DFT results

PET-MAD-S 1.6 (machine-learned potential) predicts that Ti4AlSiN2 (P-6m2) has a polycrystalline shear modulus in the Voigt-Reuss-Hill approximation of 115.0 GPa, a Young's modulus (Voigt–Reuss–Hill average) of 276.1 GPa, an elastic stiffness constant C11 of 271.5 GPa, an elastic stiffness constant C12 of 58.21 GPa, an elastic stiffness constant C13 of 109.0 GPa and an elastic stiffness constant C33 of 302.9 GPa.